Simulation summary

Formula & Symmetry & System & Functional & Remark & Result \\
\hline
MoRh₂Al & P4/mmm & - & DFT (PBEsol) & - & N(E) within ~0.2 eV of EF 0.378 states/eV per atom; average Fermi velocity 5.257 10⁵ m/s; Hill-averaged shear modulus GH 142.9 GPa; VRH-averaged elastic modulus E 360.6 GPa; elastic stiffness constant C11 476.5 GPa; elastic stiffness constant C12 101.7 GPa \\
Ti2CoGa & P4/mmm & (110) surface, 9.8 Å film & AM05 & - & N(E) within ~0.2 eV of EF 1.069 states/eV per atom \\
CdC₄N₂H₄Cl₂ & C2/m & substitutional Te impurity at the Cl site (TeCl), on 1 of 4 sublattice sites & DFT (PBEsol) & - & substitutional energy 3.1 eV \\
(010) Ga₃AlN₂As₂ surface & Cm & 5.3 Å thin film & HSE06 hybrid DFT & doubtful: it includes the strain energy of another functional's geometry & E_surf 0.3 J/m^2 \\
U₄Ir₄TlIn & P4/m & - & r2SCAN meta-GGA & doubtful & formation energy referenced to the P4/mbm phases of U₂Ir₂In and U₂Ir₂Tl -1.033 meV atom⁻¹ \\
TaWN & P4/nmm & (100) surface, 4.6 Å film & HSE12s & - & N(E) within ~0.2 eV of EF 0.502 states/eV per atom \\
HfVS₂Se₂ & Cm & neutral Hf self-interstitial (Hfᵢ), 36-atom supercell & r²SCAN+D3(BJ) & - & N(E) within ~0.4 eV of EF 0.326 states/eV per atom; spin polarization around the Fermi energy 88.98 %; net spin magnetic moment per cell 10.01 μ_B; largest single-site spin moment (m_max) 1.733 μ_B \\
(110) ScSeS surface & P1̄ & 11.5 Å thin film & HSE06 hybrid DFT & - & theoretical direct gap Eg,dir 2.277 eV \\
KRbLiHgF₆ & F4̄3m & - & SevenNet-0 (machine-learned potential) & - & volume per atom 16 Å^3/atom \\
LaNi6Ge4 & P-6m2 & Zn substituting for Ge (9-fold site), 1 in 12 & optB88-vdW & - & N(E) within ~0.4 eV of EF 0.589 states/eV per atom \\
(100) VMoN surface & P4/nmm & 7.2 Å thin film & DFT (PBEsol) & - & total magnetic moment per atom 0.1 μB/atom \\
AgInTe2 & I-42d & - & PBEsol+D3(BJ) & - & theoretical HOMO-LUMO energy gap ΔEHL 0.075 eV \\
(001) Ni₂AuCu₈ surface & C2/m & 16.5 Å thin film & r²SCAN+rVV10 & - & N(E) within ~0.2 eV of EF 0.449 states/eV per atom \\
MnAlSi & I4mm & - & SevenNet-0 (machine-learned potential) & - & bulk modulus B0 160 GPa \\
FeCo₅Ni₂ & I4/mmm & - & PBEsol+DMFT & - & largest persistent d-electron local moment in the paramagnet 1.998 μ_B; instantaneous d-shell moment (maximum over sites) 2.483 μ_B \\
Ta2W3Mo2 & C2/m & - & r2SCAN meta-GGA & - & formation energy per atom -0.1 eV/atom \\